Calculated properties

Crystal & Symmetry & Case & Method & Remark & Result \\
\hline
bare Cu(111) surface & - & reaction BuSH → SH* + C4H9* (BuSH = butanethiol), 0.88 nm² cell & r2SCAN+rVV10 & - & d$_{TS}$(C–S) of the bond cleaved in the reaction 2.68 Å; minimum possible magnitude of the transition state's imaginary frequency 159 1/cm \\
bare Si(100), with buckled dimers (p(2×2)) & - & C atom (bonded to 3 H and C) of intact adsorbed EtOH, coverage 0.85 per nm² & r2SCAN on r2SCAN+rVV10 geometries & - & net Bader charge of the carbon atom in the ground state 0.07 e; Bader charge on core-ionised C, counting the hole's positive charge -1.10 e; number of electrons gained by the adsorbate on core-hole formation from Bader analysis, which overestimates the charge transfer 0.15 \\
gas-phase reaction Ga(guan)3 → Ga(guan)2 + guan & - & guan: N,N'-diisopropyl-2-dimethylamidoguanidinato & a collision-limit estimate on ωB97M(2)//PBE0-D3(BJ) & not checked against measurements & upper-limit estimate of log10(k$_∞$ / s⁻¹) at T = 200 °C -14.1; upper-limit estimate of log10(k$_∞$ / s⁻¹) at T = 300 °C -7.7; upper-limit estimate of log10(k$_∞$ / s⁻¹) at T = 400 °C -3.3 \\
180° domain boundary on (21$\bar{3}$0) in wurtzite GaN & - & an IDB* with a kink every 2½ cells, whose step moves those kinks, at -3% biaxial strain across the polar axis & LDA on r2SCAN+rVV10 geometries & not checked against measurements & domain-wall energy 473.8 mJ/m²; Peierls energy barrier for one-step translation of the whole domain wall 278.0 mJ/m² \\
Ru_5 on clean monoclinic HfO$_2$($\bar{1}$11) & - & lowest form found, unreacted with the surface & rev-vdW-DF2 & the same calculation in r2SCAN+rVV10 missed its lab check; rests on an intact structure that is metastable against reacting with the surface & E$_b$ = [n E$_{adatom}$/slab − E$_{cluster}$/slab − (n − 1) E$_{slab}$]/n 1.76 eV; dissociation energy for loss of one atom as an isolated adatom 2.90 eV \\
cerium-doped Hf$_{0.5}$Zr$_{0.5}$O$_2$ in the polar Pca2_1 phase, Ce on 6.25% of cation sites & - & (001) film at -2% biaxial strain, one quasi-random Hf15Zr15Ce2O64 cell & r2SCAN+rVV10 & - & Born effective charge Z* of Ce (average) 5.53 e; Born effective charge Z* of Hf (average) 5.28 e; Born effective charge Z* of Zr (average) 5.37 e; Born effective charge Z* of O (average) -2.67 e \\
BN & F$\bar{4}$3m, No. 216 & substitutional hafnium on the boron site, charge +1, no free-carrier scattering, 1e20 defects/cm³ & r2SCAN + T-matrix and Boltzmann transport & this method missed its lab check on dopants that give free carriers; the defect's scattering is probably a little low & loss of lattice thermal conductivity (LTC) at 300 K 69 %; added lattice thermal resistivity Δ(1/κ$_L$) at 300 K 2.8 m K/kW \\
amorphous InGaZnO4 (cooled at 270 K/ps) & - & O atom (bonded to 2 In, 1 Ga and 1 Zn at 1.86 to 2.35 Å), defect-free, quenched sample 3 & r2SCAN with semicore states & such values missed their lab check; a learned potential made the glass & C_Q (e²qQ/h) of ¹⁷O -1.87 MHz \\